## cubic Cd1 Cl2 (space group Fm$\bar{3}$m, No. 225)
PBE+D3(BJ) results
volumetric mass density: 4.408 g/cm³
mean nearest-neighbor separation: 2.820 angstrom
unit-cell edge length a: 6.512 angstrom
minimum pair distance r$_{min}$ around Cd sites: 2.820 angstrom
experiment: Cd1 Cl2 (hexagonal, R-3m): density 4.05 g/cm³